First-principles data

According to DFT (r2SCAN), La2NiSi (P21/m, No. 11) has a formation energy per atom of -0.6 eV atom⁻¹.
At the r²SCAN+rVV10 level, C7H6O4S3 (P21/c) shows a formation energy per atom of -0.3 eV atom⁻¹.